Simulation summary

Formula, Space group, Case, Method, Remark, Result
FeMnMo2, P4/mmm, -, vdW-DF-C09, doubtful: it includes the strain energy of another functional's geometry, formation enthalpy 0.2 eV per atom
SnSi2Ge3, Imm2, -, GFN1-xTB (tight binding), -, lowest Γ-point phonon frequency excluding acoustic modes (imaginary reported as negative) 51.68 cm^-1
Mo2RuSi6, P-3m1, pressurized to 1.5 GPa, rSCAN, -, computed band gap Eg 0.0 eV
Al4NiCu3, R3, -, PET-OMat-S (machine-learned potential), -, average volume per atom 13 Å^3/atom